crystal, symmetry, theory, volume per atom [A^3/atom]
CsK2InCl6, R3, r2SCAN+rVV10+SOC, 33.5